DFT results

With rev-vdW-DF2, we obtain for CH3N(C)CHCH(O)N(CH)CH3 adsorbed on Co(0001) a d_min(C–Co), adsorbate C to surface Co of 1.83 Å, a d_min(N–Co), adsorbate N to surface Co of 2.17 Å, a d_min(O–Co), adsorbate O to surface Co of 1.98 Å, a d_min(H–Co), adsorbate H to surface Co of 1.84 Å, a maximum C-N bond length within the adsorbate of 1.49 Å and a C–C bond length in the adsorbate of 1.54 Å.
Calculations on CH3CH(CH3)NCHCHNC(CH3)CH3 adsorbed on the Al/Co-terminated CoAl(110) surface with rev-vdW-DF2 yield a d_min(C–Co), adsorbate C to surface Co of 1.99 Å, a d_min(N–Co), adsorbate N to surface Co of 2.02 Å, a d_min(N–Al), adsorbate N to surface Al of 1.99 Å, a longest C-C bond length in the adsorbate of 1.53 Å and a maximum C-N bond length within the adsorbate of 1.49 Å.